[DFT-HSE06] PdAuF6 in P21/c: computed smallest direct band-gap energy Eg,dir = 2.11 eV
[r²SCAN+U] LaCu3O4 in Pm-3n: DOS at the Fermi level = 0.22 per eV per atom
[DFT-r2SCAN] Ca2GaSn2 in C2/m: bulk elastic modulus = 44 GPa
[DFT-r2SCAN] Mn2FeRh3 in P4/mmm: bulk elastic modulus = 192 GPa
[r²SCAN+U] BiFePaO6 in Cmm2: Bader volume averaged over Bi sites = 15.1 Å³, Bader volume averaged over Fe sites = 8.1 Å³, Bader volume averaged over Pa sites = 15.9 Å³, Bader volume averaged over O sites = 14.1 Å³
[r²SCAN+rVV10] Bi2Se2S in Immm: Bi–S nearest-neighbor distance = 2.82 angstrom, Bi–Se nearest-neighbor distance = 2.91 angstrom
[DFT-r2SCAN] TiTa6Mo2 in C2/m: Vzz at the Ti nucleus = 1.65 ×10²¹ V/m², electric field gradient asymmetry η at the titanium nucleus = 0.64, unsigned quadrupole coupling constant (QCC) of Ti = 9.85 MHz, highest nuclear quadrupole resonance frequency of titanium = 2.02 MHz, Vzz at the Mo nucleus = -2.60 ×10²¹ V/m², electric field gradient asymmetry η at the molybdenum nucleus = 0.25
[DFT-r2SCAN] Rb2Ca2O3 in P21/c: E_form = -2.23 eV atom⁻¹
[r²SCAN+U] KTl2Cu2F7 in I4/mmm: abs(m_spin) on Cu (SOC) = 0.79 μB
[r²SCAN+rVV10] K2TlAs in P21/m: elastic constant C44 = 16.0 GPa, elastic constant C55 = 7.6 GPa, elastic constant C66 = 8.8 GPa, elastic constant C15 = -2.0 GPa, elastic constant C25 = 1.5 GPa, elastic constant C35 = -2.1 GPa
[r²SCAN+rVV10] Li2UAt6 in P-31m: ab-plane effective electron mass = 7.5 m_e, effective electron mass in the c direction = 16 m_e
[r²SCAN+rVV10] K4CeDy3S8 in R-3m: local magnetic moment on Ce excluding the Dy 4f moments = 0.99 μB
[r²SCAN+rVV10] C16H15N3O2 in P-1: Bader volume averaged over C sites = 9.2 Å³, Bader volume averaged over H sites = 6.2 Å³, Bader volume averaged over O sites = 16.6 Å³, Bader volume averaged over N sites = 13.0 Å³
[DFT-r2SCAN] Mg4RhGe in C2/c: Mg–Rh nearest-neighbor distance = 2.61 angstrom, Mg–Ge nearest-neighbor distance = 2.74 angstrom
[DFT-HSE06] AgVS2 in P63/mmc: computed smallest direct band-gap energy Eg,dir = 0.15 eV
[DFT-r2SCAN] Y2RhSn in P4/mmm: Y 4d PDOS per atom integrated over occupied states = 2.0, mean energy of the filled yttrium 4d states measured from the Fermi level = -2.41 eV, Rh 4d PDOS per atom integrated over occupied states = 8.4, mean energy of the filled rhodium 4d states measured from the Fermi level = -2.49 eV, Sn 5s PDOS per atom integrated over occupied states = 1.4, mean energy of the filled tin 5s states measured from the Fermi level = -7.59 eV
[DFT-r2SCAN] PdAu8Zn2 in C2/m: E_form = -0.13 eV atom⁻¹
[DFT-r2SCAN] BaRhPdAl5 in Imm2 (remark: metallic, and in good metals electrons carry most of the heat): bulk-to-shear modulus ratio = 1.51, longitudinal sound velocity = 4.95 km/s, transverse sound velocity = 2.93 km/s, average elastic wave velocity vm = 3.25 km/s, Debye temperature = 358 K, amorphous limit of the lattice thermal conductivity = 0.82 W/mK
[DFT-r2SCAN] CuZnCr4Se8 in F-43m: bulk elastic modulus = 79 GPa
[DFT-r2SCAN] La4Rh3Pt in Pmm2: N(EF) including spin-orbit coupling = 0.42 per eV per atom, atomization energy per atom with SOC = 5.43 eV atom⁻¹
[DFT-r2SCAN] KZnP in P63/mmc: computed derivative of the smallest direct gap with respect to ln V = -4.02 eV, inverse volume compressibility = 37.2 GPa
[DFT-r2SCAN] Ca3Sn2S7 in Pbam, 119Sn Mössbauer spectrum: isomer shift (IS) at the Sn site relative to CaSnO3 or SnO2 = 1.27 mm/s, Mössbauer quadrupole splitting of tin = 0.68 mm/s, Vzz at the Sn nucleus = -7.90 ×10²¹ V/m², electric field gradient asymmetry η at the tin nucleus = 0.51
[DFT-r2SCAN] Y2AuZn3Al4 in P-4m2: Y 4d contribution to N(EF) in states per eV per Y atom = 0.67, Au 5d contribution to N(EF) in states per eV per Au atom = 0.085, Zn 3d contribution to N(EF) in states per eV per Zn atom = 0.013, Al 3p contribution to N(EF) in states per eV per Al atom = 0.27
[r²SCAN with spin–orbit coupling] CsGeH in P21/m: spin splitting ΔEVB = 0.00 meV, spin-splitting parameter α of the valence band = 0.00 eV Å, magnitude of the conduction-band spin splitting = 0.00 meV, spin-splitting strength α in the conduction band = 0.00 eV Å